Calculations on a surface Al atom (bonded to 6 O; 2.0 Å below the adsorbate-free surface's top heavy atom) beside reacted HCl (split into Cl (on Al) and H (on O)) on amorphous Al2O3 with 7.2 OH per nm² (coverage 0.90 per nm²) with PBEsol ΔSCF on r²SCAN+rVV10 geometries (remark: its lab check passed, but had no case like this; one small patch, and a learned potential made the glass; the surface is metastable, as it has a lower form; other products may be lower) yield a core-level Al 2p3/2 binding-energy shift (relative to the substrate's own line) of 0.79 eV.